Simulation summary

Calculations on 6H-perovskite Ba3ZnOs2O9 with r2SCAN meta-GGA yield a formation energy of -2.1 eV/atom.